First-principles data

MgO (magnesium oxide), Ti(Mg)–B(Mg) pair, charge +2, spin 1/2, about C1 symmetry, nucleus: Mg with 6 O at 2.07 to 2.24 Å, 2.94 Å from the atom with the most spin; DD-PBE0 on HSE06 geometries (remark: the isotropic part lacks core polarization); ²⁵Mg Fermi contact term a_iso: -0.46 MHz; b(²⁵Mg) = (A∥ − a)/2: -0.17 MHz